Computed values

AM05 gives a two-dimensional (2D) nanosheet of TiCdBr3Cl3 a formation energy of -1.28 eV/atom.

PET-MAD-S 1.6 (machine-learned potential) gives ZnHgCd3Te5 (Cm, #8) a volume of 33.9 Å³/atom.

DFT (PBEsol) gives the ordered Hf0.5Zr0.5O2(100) surface (Pmmn, #59) (7.1 Å thick film) a mean distance to the nearest neighbour of 2.008 Å, a distance between the film's outermost nuclei of 5.702 Å and a shortest distance between two atoms of 1.987 Å.

DFT-LDA predicts that the ZnHgCdS3(010) surface (Imm2, #44) (5.9 Å thick film) has an electron affinity of 4.49 eV.